HSE06 on r2SCAN geometries predicts that an In atom (with a share of the trapped electrons; neighbours O at 2.12, 2.25, 2.26 and 2.30 Å; nearest metal Zn at 2.90 Å; 2.6 Å from the defect) at interstitial H (charge -1; as a hydroxyl; nearest metals In at 2.6 Å, Zn at 2.6 Å, In at 2.6 Å, In at 2.6 Å and Zn at 2.7 Å) in a-InGaZnO (In:Ga:Zn = 2:1:1) (remark: such values missed their lab check, which had only other elements; a learned potential made the glass; it may ionize in a larger cell; metals trap two of the electrons, and in HSE06 such forms are almost never as stable as charge +1) has a ¹¹⁵In quadrupolar coupling constant C_Q of -162 MHz and a quadrupolar asymmetry parameter η_Q of 0.82.

HSE06 on r2SCAN geometries gives an In atom (bonded to 5 O; to 6 O without the defect; 2.73 Å from the defect) at an O vacancy holding two H (charge +2; as one H on metal and a hydroxyl; the missing O was bonded to 2 In and 1 Zn; nearest metals In at 2.0 Å, In at 2.3 Å, Zn at 2.7 Å, Ga at 3.4 Å and Ga at 3.6 Å) in glassy InGaZnO4 (remark: such values missed their lab check, which had only other elements; a learned potential made the glass; the structure isn't a minimum in HSE06) a ¹¹⁵In quadrupolar coupling constant C_Q of 125 MHz.

HSE06 on r2SCAN geometries gives an In atom (bonded to 5 O and 1 H; to 5 O without the defect; 2.23 Å from the defect) at an O vacancy holding two H (charge 0; as two H on metals; the missing O was bonded to 4 In; nearest metals In at 2.2 Å, In at 2.2 Å, In at 2.2 Å, In at 2.3 Å and In at 3.7 Å) in amorphous In-Ga-Zn oxide (In:Ga:Zn = 4:1:1) (remark: such values missed their lab check, which had only other elements; a learned potential made the glass; includes a lasting rearrangement of the glass; the sign means little, as η is near 1) a ¹¹⁵In quadrupolar coupling constant C_Q of 219 MHz.

r²SCAN predicts that an In atom (bonded to 5 O at 2.07 to 2.17 Å) in a-InGaZnO (In:Ga:Zn = 5:1:3) (defect-free, quenched sample 1) (remark: such values missed their lab check, which had only other elements; a learned potential made the glass) has a ¹¹⁵In quadrupolar coupling constant C_Q of 220 MHz and a quadrupolar asymmetry parameter η_Q of 0.45.

LAK on r2SCAN geometries predicts that an In atom (bonded to 5 O; 3.40 Å from the defect) at an O vacancy (charge 0; the missing O was bonded to 3 In; nearest metals In at 1.8 Å, In at 1.8 Å, In at 2.5 Å, In at 3.4 Å and In at 3.7 Å) in amorphous In2O3 (remark: such values missed their lab check, which had only other elements; a learned potential made the glass) has a ¹¹⁵In quadrupolar coupling constant C_Q of -258 MHz.

LAK on r2SCAN geometries predicts that an In atom (bonded to 6 O; 3.42 Å from the defect) at an O vacancy holding two H (charge 0; as two H on metals; the missing O was bonded to 4 In; nearest metals In at 2.1 Å, In at 2.2 Å, In at 2.3 Å, In at 2.3 Å and In at 3.4 Å) in amorphous In-Ga-Zn oxide (In:Ga:Zn = 10:1:1) (remark: such values missed their lab check, which had only other elements; a learned potential made the glass) has a ¹¹⁵In quadrupolar coupling constant C_Q of 120 MHz.

LAK on r2SCAN geometries gives an In atom (bonded to 5 O at 2.05 to 2.28 Å) in amorphous indium-zinc oxide (2:1 In:Zn) (defect-free, quenched sample 1) (remark: such values missed their lab check, which had only other elements; a learned potential made the glass) a ¹¹⁵In quadrupolar coupling constant C_Q of -222 MHz.

LAK on r2SCAN geometries predicts that an In atom (bonded to 5 O at 2.10 to 2.30 Å) in a-InGaZnO (In:Ga:Zn = 4:2:3) (defect-free, quenched sample 6) (remark: such values missed their lab check, which had only other elements; a learned potential made the glass) has a ¹¹⁵In quadrupolar coupling constant C_Q of 215 MHz.

LAK on r2SCAN geometries gives an In atom (bonded to 5 O; to 6 O without the defect; 2.37 Å from the defect) at an O vacancy (charge 0; the missing O was bonded to 4 In; nearest metals In at 1.7 Å, In at 2.1 Å, In at 2.2 Å, In at 2.4 Å and Ga at 3.4 Å) in a-InGaZnO (In:Ga:Zn = 3:1:2) (remark: such values missed their lab check, which had only other elements; a learned potential made the glass; includes a lasting rearrangement of the glass) a ¹¹⁵In quadrupolar coupling constant C_Q of 166 MHz.